First-principles data

Ni2CuTeS5 (Cm) / HISS+SOC / density of states within about 0.4 eV of the Fermi level: 0.353 states/eV per atom
L21 TiCu2Al, Ge(Ti), 1 out of 8 / DFT (LDA) / density of states within about 0.4 eV of the Fermi level: 0.389 states/eV per atom
Sc3SnO (Pm-3m), neutral Sn vacancy, 35-atom cell / DFT-HSE06 / density of states within about 0.4 eV of the Fermi level: 0.668 states/eV per atom
BaPdCu5P2 (P4/mmm), neutral V(P), calculated in a cell of 36 atoms / DFT-PBEsol / density of states within about 0.4 eV of the Fermi level: 0.368 states/eV per atom
GaB4P5 (R3m), neutral V(B) (site 3 of 4), calculated in a cell of 40 atoms / v2-sregTM / density of states within about 0.4 eV of the Fermi level: 0.149 states/eV per atom
delafossite PtCoO2, F(O), 1 out of 14 / N12 / density of states within about 0.4 eV of the Fermi level: 0.413 states/eV per atom
Ti6CSb2 (P-62m), neutral V(Sb), calculated in a cell of 27 atoms / DFT-PBEsol / density of states within about 0.4 eV of the Fermi level: 0.890 states/eV per atom
CuGaGe (F-43m), Al(Ga), 1 out of 8 / DFT (LDA) / density of states within about 0.4 eV of the Fermi level: 0.324 states/eV per atom
Y2ScGa2 (P4/mbm), neutral V(Sc), calculated in a cell of 30 atoms / r²SCAN+SOC / density of states within about 0.4 eV of the Fermi level: 0.854 states/eV per atom
YPtCuGa2 (P4/nmm), Au(Pt), 1 out of 6 / vdW-DF2 / density of states within about 0.4 eV of the Fermi level: 0.500 states/eV per atom
omega-phase titanium, Li(Ti) (14-fold site), dopant: Li, 2.78% / DFT-r2SCAN / density of states within about 0.4 eV of the Fermi level: 1.014 states/eV per atom
HfTiAsP (P63mc) / DFT-r2SCAN / density of states within about 0.4 eV of the Fermi level: 0.341 states/eV per atom
Ti2NiB2 (P4/mbm), Mn substituting for Ni, 1 in 8 / r²SCAN+rVV10 / density of states within about 0.4 eV of the Fermi level: 0.571 states/eV per atom
ZrTiSe4 (P2/m), N(Se) (next to 2 Ti and 1 Zr), 1 out of 16 / optB86b-vdW / density of states within about 0.4 eV of the Fermi level: 0.224 states/eV per atom
Ba2LiAg3Ge4 (P-4m2) / SCAN / density of states within about 0.4 eV of the Fermi level: 0.495 states/eV per atom
Nb5Te4 (I4/m), B(Te), 1 out of 12 / rev-vdW-DF2 / density of states within about 0.4 eV of the Fermi level: 0.588 states/eV per atom
Sc2Zr3N4 (P-3m1), Bi substituting for Sc, 1 in 8 / DFT-HSE06 / density of states within about 0.4 eV of the Fermi level: 0.245 states/eV per atom
Hf2InN (R-3m) / DFT-PBEsol / density of states within about 0.4 eV of the Fermi level: 0.374 states/eV per atom
La2ScPt4Al3 (C222) / DFT-PBEsol / density of states within about 0.4 eV of the Fermi level: 0.747 states/eV per atom
Ta3Nb13 (Amm2), neutral Nb vacancy (site 2 of 7), 32-atom cell / DFT-HSE06 / density of states within about 0.4 eV of the Fermi level: 1.040 states/eV per atom
HfIrAl5 (P4/mmm), Ti substituting for Hf, 1 in 4 / r²SCAN+SOC / density of states within about 0.4 eV of the Fermi level: 0.330 states/eV per atom
V2WSi6 (C222), neutral W-on-V antisite, 36-atom cell / DFT-HSE06 / density of states within about 0.4 eV of the Fermi level: 0.259 states/eV per atom
δ-AuSn (P63/mmc), Cd substituting for Au, 1 in 16 / HSEsol (remark: doubtful) / density of states within about 0.4 eV of the Fermi level: 0.296 states/eV per atom
Ti5NbAl6 (Immm) / DFT-HSE06 / density of states within about 0.4 eV of the Fermi level: 0.523 states/eV per atom